According to RPBE on rescaled r2SCAN geometries (VASP), Sn substituting for Al at an intrinsic stacking fault (ISF) on (111) in Al [Fm-3m, #225] (remark: not checked against measurements) has a segregation energy (on the site nearest the fault plane, negative if bound) of -0.089 eV.
At the r²SCAN level, Os4Al13 [C2/m] (r2SCAN structure, axes b < c < a) shows a product ρλ of resistivity and mean free path (constant mean free path, from the conductivity's mean over directions) of 24.9 ×10⁻¹⁶ Ω m².
According to scalar-relativistic MP2, a free pair of neutral boron and phosphorus atoms (lowest state found, head-on (180° c.m. scattering), c.m. energies) (remark: not checked against measurements) has a distance of closest approach (at 1 eV) of 1.314 Å, a distance of closest approach (at 3 eV) of 1.255 Å, a distance of closest approach (at 10 eV) of 1.125 Å, a distance of closest approach (at 30 eV) of 0.932 Å, a distance of closest approach (at 100 eV) of 0.657 Å and a distance of closest approach (at 300 eV) of 0.4523 Å.
According to HISS, nitrogen at an interstitial site (N_{i}) in InGaZnO4 [P2/m, #10] (cation-ordered cell, M = 0 μB at charge +3, M = 1 μB at charge +2) (remark: an unsure charge correction) has a mass-weighted displacement ΔQ between the charge states (+3/+2) of 3.51 amu^½ Å and a largest displacement of an atom between the charge states (+3/+2) of 0.16 Å.
According to r2SCAN + dilute-defect thermodynamics, an aluminum-on-scandium antisite defect (Al_{Sc}) in ScAl [Pm-3m, #221] (remark: not checked against measurements) has an effective formation energy at low temperature (stoichiometric crystal) of 1.20 eV.
According to B2GP-PLYP-D3(BJ)//ωB97X-D3(BJ), dissociative ionization of gaseous Sn(SiH3)4 to Sn(SiH3)3⁺ + SiH3 + 2e⁻ by electron impact (remark: not checked against measurements) has a thermochemical threshold energy at 0 K of 9.49 eV.
At the ωB97M-V//ωB97X-D3(BJ) level, gaseous SnMe3(OCH2CF3) (name: trimethyl(2,2,2-trifluoroethoxo)tin) (remark: the ion is at best metastable) shows a root-mean-square radius of the extra electron's orbital in the relaxed anion of 2.2 Å.
At the rev-vdW-DF2 level, surface decomposition of Al(CH3)I* to Al(CH3)* + I* on the Al termination of θ-CuAl2(001) (remark: this method missed its lab check) shows an activation barrier from the adsorbed reactant of 0.30 eV.
According to r²SCAN, a vacancy of Si next to interstitial H in zinc-blende SiGe [F-43m] (an ordered alloy, charge 0, Cs symmetry, atom: the defect's H, with 1 Ge as neighbours) has a harmonic zero-point energy with H less that with D of 56 meV.
According to ωB97X-D3(BJ), the gas-phase reaction MoF6 + cyclo[NHSiH2NHSiH2] → Mo(NHSiH2NHSiH2F)F5 (second reactant: a molecular model of a silazane ring of two Si; surface modeled: silicon nitride) (remark: a structure keeps a stray imaginary mode) has a reaction entropy at 298 K and 1 bar of -133.7 J/(mol K) and a zero-point contribution to the reaction enthalpy of 7.4 kJ/mol.
At the r2SCAN-D4//ωB97X-D3(BJ) level, gaseous AcOEt (name: ethyl acetate) (remark: not checked against measurements; not a one-electron transition, so may not be a spectrum's first strong band; the ion is at best metastable) shows an anion vertical detachment energy (the anion is in loosely held pieces) of 3.18 eV.
According to binary-encounter-Bethe (BEB) theory on Hartree-Fock orbitals with an ωB97M-V threshold, gaseous PCl2(NEtMe) (name: dichloro(ethylmethylamino)phosphine) (remark: not checked against measurements) has a peak total electron-impact ionization cross section of 19.1 Å² and an electron energy at the peak of the ionization cross section of 73 eV.
According to r2SCAN-D4//PBE0-D3(BJ), the gas-phase reaction In(OiPr)3 → In(OH)(OiPr)2 + propene (remark: not checked against measurements) has a reaction enthalpy at 298 K of 68.8 kJ/mol.
According to r2SCAN+rVV10, an Al atom (in AlClHO; bonded to O and Cl, and to 3 O of the surface) of the adsorbed product of the step O-AlCl2* + H2O → O-AlCl(OH)* + HCl (earlier: AlCl3 monomer binds at O-H and loses Cl as HCl) on hydroxylated α-Al2O3(0001), with 15.3 bridging OH per nm² (coverage 0.73 per nm²) (remark: the product may have lower forms) has a bond length Al-O of 1.78 Å, a bond length Al-Cl of 2.33 Å, a shortest bond length Al-O (to the surface) of 1.73 Å, a longest bond length Al-O (to the surface) of 1.99 Å and a height above the adsorbate-free surface's top heavy atom of 1.0 Å.
According to transition-state theory on rev-vdW-DF2//r2SCAN+rVV10, the reaction O-H* + Ru(tmm)(CO)3 → O-Ru(CO)3(tmm·H)* (Ru(tmm)(CO)3 = tricarbonyl(trimethylenemethane)ruthenium) at a full inhibitor layer of aniline (bound by aniline + OH* → C6H6N* + H2O; 2.7 per nm²), less one molecule per cell, on amorphous TiO2 with 4.1 OH/nm² (surface cell area 1.46 nm², p = 10 Pa) (remark: not checked against measurements; an unconfirmed saddle; one patch of a glass that a learned potential made; with estimated vibrations) has a Arrhenius activation energy of the reaction from the adsorbed state (250 °C) of 0.99 eV, a log10 of the rate constant of the reaction from the adsorbed state in s⁻¹ (250 °C) of 3.2, a log10 of the reverse rate constant in s⁻¹ (250 °C) of 2.8 and a log10 of the forward rate per site in s⁻¹, ignoring the reverse reaction (250 °C) of -5.0.
According to r2SCAN+rVV10, perovskite SrTiO3 with 1 La for Sr and 1 Al for Ti in 4 formula units (lowest arrangement found, (111) film at -2% biaxial strain, space group P1) (remark: not checked against measurements; for one orientation of the dopants) has a mean bond length of Sr of 2.680 Å, a shortest bond of Sr of 2.553 Å, an effective coordination number of Sr of 11.1, a largest displacement of Sr from its ideal site of 0.08 Å, a mean bond length of La of 2.636 Å and a shortest bond of La of 2.508 Å.
At the r2SCAN+rVV10 level, one H2O molecule in densified amorphous SiO2 (at one cell's lowest site, centred 2.74 Å from the nearest atom of the undisturbed glass, closest contact H to O 2.10 Å) (remark: not checked against measurements; the glass is a bond-switching model) shows a solution energy (from the free gas, negative if bound) of -0.61 eV and a zero-point correction to the solution energy of 0.07 eV.
According to r2SCAN+rVV10, the reaction C4H12NOSi* + H* → C4H13NOSi at a full inhibitor layer of bis(dimethylamino)dimethylsilane (bound by SiMe2(NMe2)2 + H* → SiC4H12N* + C2H7N; 3.1 per nm²) on amorphous Ta2O5 with 4.7 OH per nm² (1.27 nm² cell) (remark: one patch of a glass that a learned potential made; the slab has a lower form) has a Bader charge of the reacting Ta atom at the transition state of 3.07 e and a Bader charge of the reacting H atom at the transition state of 0.65 e.
At the ωB97M-V//ωB97X-D3(BJ) level, the gas-phase dissociation HfHF2 → HfF2 + H (remark: not checked against measurements; the spin-orbit correction may lower a closed shell slightly too much) shows a bond dissociation energy at 0 K of 2.89 eV.
At the rev-vdW-DF2//r2SCAN+rVV10 level, Mo(CO)6 adsorbed on a full inhibitor layer of pyrrole (bound by pyrrole → C4H4N* + ½ H2; 4.6 per nm²) on bare Mo(110) (1.54 nm² cell) (remark: not checked against measurements) shows a molecular adsorption energy (negative if bound) of -0.48 eV.
According to scalar-relativistic CCSD(T), an isolated pair of neutral Cl and Co atoms (lowest electronic state found, head-on collision, by centre-of-mass energy) (remark: not checked against measurements) has a distance of closest approach (at 1000 eV) of 0.4786 Å and a distance of closest approach (at 3000 eV) of 0.3216 Å.
At the HSE06 level, a single N-for-O substitution in an amorphous oxide with cation composition In:Ga:Zn = 1:1:2 (parent site O, CN = 4: Ga (1.83 Å), Zn (1.95, 1.97, 2.05 Å)) (remark: a learned potential made the glass; not checked against measurements, and a related check on crystals missed; the RPA puts such levels lower in energy; one site in one model) shows a transition level below conduction band (+1/-1) of 1.41 eV.
According to r2SCAN+rVV10//rev-vdW-DF2, an adlayer of acac on Si-terminated CoSi2(111) (1.12 nm² cell, acac: acetylacetonate) (remark: not checked against measurements; the surface itself rearranges) has a mean formation energy per adsorbate (3.6 per nm², against CH4(g), H2O(g) and H2(g)) of 5.12 eV.
At the r²SCAN level, an In atom (bonded to 5 O; to 6 O without the defect; 2.68 Å from the defect) at an O vacancy (charge +2; the missing O was bonded to 4 In; nearest metals In at 2.1 Å, In at 2.2 Å, In at 2.5 Å, In at 2.7 Å and Ga at 3.7 Å) in amorphous indium gallium oxide with an atomic In:Ga ratio of 1:1 (remark: not checked against measurements; a learned potential made the glass; without the cell's charged background, about 0.2 eV higher per unit of positive charge; with the core hole its sign may differ) shows an initial-state In 1s binding-energy shift (relative to its element's mean in the defect-free film) of 0.60 eV and an initial-state In 1s binding-energy shift (relative to the same atom without the defect) of 0.07 eV.